Computed values

With r2SCAN, we obtain for Zn solute at the Σ5(210)[001] STGB in bcc W (one solute per 0.90 nm² of boundary area) (remark: not checked against measurements; the fracture surfaces are metastable) an E(solute at its most stable site on either fracture surface) − E(solute on a substitutional site in bulk W) of -2.58 eV.